Calculated properties

r²SCAN gives ZnMg2Y3 (P4/mmm, #123) an energy of formation of -0.20 eV per atom.
r²SCAN+U gives Na3Li3Fe2(CO3)2(PO4)2 (P1) a net moment of 0.00 μB per atom.
r²SCAN predicts that RhRuV2 (Amm2, #38) has a states at the Fermi level per eV per atom of its element (V 3d) of 0.74, a states at the Fermi level per eV per atom of its element (Ru 4d) of 0.38 and a states at the Fermi level per eV per atom of its element (Rh 4d) of 0.24.
r²SCAN predicts that Ta4WRu3 (I4/mmm) has an elastic constant (C11) of 406 GPa, an elastic constant (C12) of 200 GPa, an elastic constant (C13) of 192 GPa, an elastic constant (C33) of 422 GPa, an elastic constant (C44) of 105 GPa and an elastic constant (C66) of 87.8 GPa.
r²SCAN predicts that K2BaGeO4 (I-4) has an energy of formation of -2.13 eV per atom.
r²SCAN predicts that GaNiLaN (P4/nmm, #129) has a plasma frequency of 3.81 eV, a rms Fermi velocity of 5.16 ×10⁵ m/s, a resistivity times mean free path of 18.2 ×10⁻¹⁶ Ω m², a lowest plasma frequency of 3.22 eV, a highest plasma frequency of 4.08 eV and a resistivity times mean free path along best axis of 16.3 ×10⁻¹⁶ Ω m².
r²SCAN gives PtCo2V2 (P4/mbm, #127) a states at the Fermi level of 0.40 per eV per atom.
r²SCAN predicts that Pd5Co3 (Cmmm, #65) has a volume of 13.7 Å³ per atom.
r²SCAN predicts that TlF3 (Pnma, #62) has an electron density of states mass of 0.32 m_e, an effective density of conduction states at 300 K of 4.5e+18 per cm³, a distance to the next conduction band of 2.86 eV, a hole mass of 7.8 m_e, a hole density of states mass of 19 m_e and an effective density of valence states at 300 K of 2e+21 per cm³.
r²SCAN predicts that BiRhY (Pnma, #62) has a mean interband ε2 from 800 to 2500 nm of 18.
r²SCAN gives TaSeS2 (Pnma, #62) a permittivity at 633 nm (ε1) of 3.9 and a permittivity at 633 nm (ε2) of 5.0.
r²SCAN predicts that PbPd6Th (P4/mmm, #123) has an electrons per atom (filled shells, Th 6d) of 2.6, a band centre from the Fermi level (filled shells, Th 6d) of -3.61 eV, an electrons per atom (filled shells, Th 5f) of 0.7, a band centre from the Fermi level (filled shells, Th 5f) of -2.92 eV, an electrons per atom (filled shells, Pd 4d) of 9.3 and a band centre from the Fermi level (filled shells, Pd 4d) of -3.11 eV.
r²SCAN predicts that K8CmO6 (R-3) has a calculated band gap of 0.05 eV.
r²SCAN shifted to the HSE06 gap predicts that PdAg2F7 (C2/c, #15) has a refractive index at long wavelengths of 2.43, an electronic permittivity of 5.92, a refractive index at 589 nm of 2.27, a birefringence at long wavelengths of 1.250, a birefringence at 589 nm of 0.471 and an onset of direct absorption at 1 per μm of 1.24 eV.
r²SCAN+rVV10 predicts that Bi2Sn3PtCa3 (P-62m, #189) has a permittivity at 633 nm (ε1) of 3.7 and a permittivity at 633 nm (ε2) of 17.
r²SCAN predicts that Ga2YCa (Amm2, #38) has a shear modulus of 39.1 GPa, a Young's modulus of 95.0 GPa, a Poisson ratio of 0.21, a density of 4.48 g/cm³, a hydrostatic bulk modulus of 55.3 GPa and a universal anisotropy index of 0.27.
r²SCAN gives Am3Ba4NaO12 (Im-3m, #229) an energy above hull of 0.0 meV/atom, a cohesive energy of 5.34 eV/atom, a density of 7.65 g/cm³ and a formation energy with spin-orbit coupling of -2.919 eV/atom.
r²SCAN with spin–orbit coupling gives minyulite (KAl2(PO4)2F·4H2O) a valence spin splitting of 0.00 meV and a conduction spin splitting of 0.00 meV.
r²SCAN+rVV10 predicts that BaCuBi3 (Pmn21) has a mean Bader charge (Ba) of 1.24 e, a mean Bader charge (Cu) of -0.17 e and a mean Bader charge (Bi) of -0.36 e.
r²SCAN gives Al3Ni4Nb (R-3m, #166) a reflectance (450 nm) of 49 %, a reflectance (550 nm) of 48 %, a reflectance (633 nm) of 48 % and a reflectance (650 nm) of 48 %.
r²SCAN predicts that Mg4Rh7P6 (Im-3m) has an interband ε2 (3 eV) of 17 and an interband ε2 (5 eV) of 6.7.
r²SCAN gives the 193Ir Mössbauer spectrum of Ir2ZnIn2 (C2/c) an isomer shift against Ir metal (Ir) of -0.03 mm/s.
r²SCAN predicts that AgZrSc (Cmcm, #63) has a volume of 21.1 Å³ per atom.
r²SCAN gives Ni2U3P4 (C2/m, #12) a site moments (Ni) of -0.17 μB.
r²SCAN gives La2Cu4Ga3Si (P-4m2) a permittivity at 633 nm (ε1) of -5.1 and a permittivity at 633 nm (ε2) of 16.
r²SCAN gives Rh2Mg5 (R-3m, #166) a reflectance (450 nm) of 49 %, a reflectance (550 nm) of 53 %, a reflectance (633 nm) of 59 % and a reflectance (650 nm) of 60 %.
r²SCAN predicts that NaBiSe2O8 (C2/m, #12) has an electron density of states mass of 0.79 m_e, an effective density of conduction states at 300 K of 1.8e+19 per cm³, a distance to the next conduction band of 0.83 eV, a hole mass of 3.2 m_e, a hole density of states mass of 8.1 m_e and an effective density of valence states at 300 K of 5.8e+20 per cm³.
r²SCAN predicts that La5Si2B8 (P4/mbm, #127) has a permittivity at 633 nm (ε1) of 6.0 and a permittivity at 633 nm (ε2) of 14.
r²SCAN predicts that AlGa6Y2 (P-3m1, #164) has a states at the Fermi level per eV per atom of its element (Y 4d) of 0.39, a states at the Fermi level per eV per atom of its element (Ga 4s) of 0.064, a states at the Fermi level per eV per atom of its element (Ga 4p) of 0.18 and a states at the Fermi level per eV per atom of its element (Al 3p) of 0.14.
r²SCAN+rVV10 gives YLa2Sb3 (P-3m1, #164) a plasma frequency of 1.40 eV, a rms Fermi velocity of 5.12 ×10⁵ m/s, a resistivity times mean free path of 131 ×10⁻¹⁶ Ω m², a lowest plasma frequency of 1.38 eV, a highest plasma frequency of 1.41 eV and a resistivity times mean free path along best axis of 130 ×10⁻¹⁶ Ω m².
r²SCAN predicts that TiTaSb (I4/mmm) has an electrons per atom (filled shells, Ti 3d) of 3.0, a band centre from the Fermi level (filled shells, Ti 3d) of -1.67 eV, an electrons per atom (filled shells, Ta 5d) of 4.2, a band centre from the Fermi level (filled shells, Ta 5d) of -2.33 eV, an electrons per atom (filled shells, Sb 5s) of 1.5 and a band centre from the Fermi level (filled shells, Sb 5s) of -10.62 eV.
r²SCAN+U predicts that Co2CdSrF8 (Cmmm, #65) has an energy above hull of 82 meV/atom and a density of 4.54 g/cm³.